Simulation summary

Fe2Pt in P-3m1 was studied in DFT-PBEsol, where its electronic DOS in a window of about ±0.2 eV centered on the Fermi energy equals 1.112 states/eV per atom, its mean Fermi speed equals 2.790 10⁵ m/s, its spin polarisation of the electronic states near the Fermi level equals -68.70 % and its maximum local spin moment equals 2.737 μ_B.
ordered Sn0.25Si0.25Ge0.5 in I-42d (+2% uniaxial strain along [001], other dimensions held) was studied in GFN1-xTB (tight binding), where its E_strained − E_unstrained equals 3.258 meV per atom and its stress along the uniaxial loading direction (positive for tension) equals 2.049 GPa.